{"compound": "K6AsBi", "space_group": "P-6m2, No. 187", "method": "SCAN+rVV10", "electron effective mass m* [m_e]": 0.11}
{"compound": "lanthanum titanium zirconium oxide La4TiZrO10", "space_group": "Amm2, No. 38", "method": "MACE-MPA-0 (machine-learned potential)", "volume [Å³ per atom]": 17}
{"compound": "TaS2 (tantalum(IV) sulfide)", "space_group": "Fmm2, No. 42", "method": "r²SCAN+D3(BJ)", "computed bandgap [eV]": 0.0}
{"compound": "Zr3S2Te2Se2", "space_group": "P1, No. 1", "system": "40% unlike-species pairs, P1 ordering", "method": "r²SCAN+D3(BJ)", "volume [Å³ per atom]": 27}
{"compound": "HfOS (hafnium oxysulfide)", "space_group": "P2_13, No. 198", "method": "DFT (PBEsol)", "remark": "without LO-TO splitting", "maximum zone-center phonon frequency (no LO-TO splitting) [cm^-1]": 596}
{"compound": "strontium gold aluminum germanide SrAuAl2Ge", "space_group": "I4mm, No. 107", "system": "P = 1 GPa", "method": "DFT (PBEsol)", "volume [Å³ per atom]": 20}
{"compound": "MgCu2SiSSe3", "space_group": "P1, No. 1", "system": "67% unlike-species pairs, P1 ordering", "method": "DFT (r2SCAN)", "E − E(Cm order, 67% unlike pairs) [meV/atom]": 10.01}
{"compound": "Sn5Ge3O8", "space_group": "P4mm, No. 99", "system": "under biaxial strain of +1.5% in the (001) plane, other dimensions fixed", "method": "DFT (r2SCAN)", "harmonic mean of the directional hole effective masses [m_e]": 3.179}
{"compound": "magnesium manganese carbide MgMn2C", "space_group": "R3m, No. 160", "method": "DFT (PBEsol)", "longitudinal sound velocity vl (polycrystalline) [km s⁻¹]": 6.093, "shear sound speed (polycrystalline) [km s⁻¹]": 3.766, "Debye temperature (elastic) [K]": 542.4}
{"compound": "intermetallic BaIrGa2", "space_group": "Cmmm, No. 65", "method": "DFT (LDA)", "computed bandgap [eV]": 0.0}
{"compound": "C8H18N2O4", "space_group": "C2/m", "system": "at 4 GPa", "method": "HSE06+D3(BJ)", "lowest ω_opt(Γ) (< 0 if imaginary) [cm^-1]": -114.4}
{"compound": "cesium scandium iodide Cs2ScI5", "space_group": "P4/mmm, No. 123", "system": "uniaxial strain ε = +0.75% along [001]", "method": "optB86b-vdW", "remark": "doubtful", "electron effective mass m* [m_e]": 3.08}
{"compound": "tantalum molybdenum carbide Ta2Mo4C3", "space_group": "C2/m, No. 12", "method": "DFT (PBEsol)", "volume [Å³ per atom]": 13}
{"compound": "A15 Ta3Au", "space_group": "Pm-3n", "system": "+2.4% uniaxial strain along [110], other dimensions held", "method": "CHGNet 0.3.0 (machine-learned potential)", "energy relative to the unstrained structure [meV/atom]": 8.294, "σ (uniaxial, tension positive) [GPa]": 6.087}
{"compound": "iron aluminum germanide Fe3Al2Ge", "space_group": "P-3m1, No. 164", "method": "DFT (LDA)", "remark": "without LO-TO splitting", "maximum zone-center phonon frequency (no LO-TO splitting) [cm^-1]": 392}
{"compound": "lead tin magnesium telluride PbSn2Mg2Te5", "space_group": "I4mm, No. 107", "method": "DFT (r2SCAN)", "electron effective mass m* [m_e]": 0.26}
{"compound": "intermetallic TaPd6Zn", "space_group": "P4/mmm, No. 123", "system": "P = 9 GPa", "method": "DFT (r2SCAN)", "remark": "doubtful", "electronic DOS in a window of about ±0.2 eV centered on the Fermi energy [states/eV per atom]": 0.352}
{"compound": "ZnH2 (zinc hydride)", "space_group": "Pbcn, No. 60", "method": "DFT (PBEsol)", "electron effective mass m* [m_e]": 0.24}
{"compound": "MgHg4Se2Te3", "space_group": "I-4m2", "method": "DFT (r2SCAN)", "compression modulus [GPa]": 43}
{"compound": "Mn2GeSe4", "space_group": "I-42m, No. 121", "method": "DFT (LDA)", "highest spin magnetic moment among all atomic sites [Bohr magnetons]": 3.689, "magneto-crystalline anisotropy energy per atom (positive values indicate an easy axis) [meV/atom]": -0.129, "magneto-crystalline anisotropy energy (MAE) per volume (positive values favour an easy axis) [MJ/m³]": -0.862, "orbital moment of the most magnetic element [Bohr magnetons]": 0.022}
{"compound": "PdTeI2", "space_group": "P21/m", "system": "+2.25% shear strain between [100] and [010]", "method": "r²SCAN+D3(BJ)", "remark": "doubtful: this method may have relaxed the cell to another structure than the given one", "electronic DOS in a window of about ±0.2 eV centered on the Fermi energy [states/eV per atom]": 0.070}
{"compound": "Pb5SSe4", "space_group": "Immm, No. 71", "method": "SevenNet-0 (machine-learned potential)", "remark": "without LO-TO splitting", "maximum zone-center phonon frequency (no LO-TO splitting) [cm^-1]": 175}
{"compound": "Hf4MgN2Te", "space_group": "P-6m2", "method": "AM05", "computed bandgap [eV]": 0.0}
{"compound": "Co7RuNi2", "space_group": "P3m1", "method": "DFT (r2SCAN)", "electronic DOS in a window of about ±0.2 eV centered on the Fermi energy [states/eV per atom]": 0.843, "spin polarisation in the vicinity of the Fermi level [%]": -51.35, "highest spin magnetic moment among all atomic sites [Bohr magnetons]": 1.964}